formula & space group & case & theory & remark & result & measured \\
\hline
ordered LiTa$_{0.5}$Nb$_{0.5}$O$_3$ & R3 & - & GGA-PBE & - & volume per atom 10.8 Å3/atom & - \\
MoNbRu2 & P4/mmm & - & GGA-PBEsol & - & computed energy band gap 0.00 eV & - \\
MnFeGa4O8 & F-43m & -3.6% uniaxial strain along [110] & GGA-PBEsol & not the ground state & net spin moment 0.65 μB/atom & - \\
Pb2SeTe & P4/mmm & +0.75% uniaxial strain along [110] & GGA-PBE & doubtful: the gap is so narrow that the bands may be inverted & average electron effective mass 0.14 m_0 & - \\
ScAlO3 & R3 & R3 order with 71% unlike pairs & SevenNet-l3i5+D3(BJ) (machine-learned potential) & - & Hill shear modulus 95.35 GPa; VRH-averaged elastic modulus E 246.8 GPa; highest zone-center phonon frequency of the computed cell 735.3 1/cm; E − E(R3c ordering) 41.50 meV per atom & ScAlO3 (perovskite, Pnma): shear modulus = 140 GPa (isotropic aggregate value) \\
Ge2Sb2Se5 & Cm & - & r²SCAN & - & volume per atom 26.7 Å3/atom & - \\
CrWN2 & P-6m2 & - & MACE-MPA-0 (machine-learned potential) & - & volume per atom 9.3 Å3/atom & - \\
copper aluminum oxide & P3m1 & - & PBE+D3(BJ) & - & computed energy band gap 0.00 eV & - \\